## reconstructed, unterminated β-Si3N4(0001) slab, one impact of a neutral 15 eV Ar atom, impact along the surface normal, aimed at 0.1 Å from the centre of the broadest gap between the top-lying atoms, b = 0.24 Å relative to N 1.7 Å below the top and b = 1.54 Å relative to Si 1.9 Å below the top, slab at 0 K
r2SCAN molecular dynamics results
remark: not checked against measurements; one trajectory, not a mean
residual broken-bond count in the slab: 0.00